DFT results

| Compound | Case | Functional | Remark | Shortest Ti-Ru distance from the antisite atom [Å] | Shortest Ti-Si distance from the antisite atom [Å] | Shortest Ti-Ti distance from the antisite atom [Å] | Bader charge of the Ti antisite atom [e] | Voronoi volume of the Ti antisite atom [Å³] |
|---|---|---|---|---|---|---|---|---|
| Ti substituting for Si at the coincidence interface of C54 TiSi2(001) with Ru(0001) | most stable site, one antisite atom per 0.79 nm², matched at 1:3 surface cells, rotated by 29.9°, Ru strained by 2% and 1.4%, with a the shortest axis and c the longest | DFT (r2SCAN) | an idealized interface, with no sites tried inside the Ru | 2.56 | 2.59 | 2.67 | 1.18 | 14.1 |